C6H6Cl2KNO3S (P21/c) was studied in r2SCAN+rVV10, where its Vzz(K) equals 0.59 ×10²¹ V/m², its EFG asymmetry parameter η at the K site equals 0.78, its modulus of the potassium nuclear quadrupole coupling e²Qq/h equals 0.859 MHz, its K NQR frequency ν_NQR (highest line) equals 0.471 MHz, its Vzz(N) equals 13.0 ×10²¹ V/m² and its EFG asymmetry parameter η at the N site equals 0.92.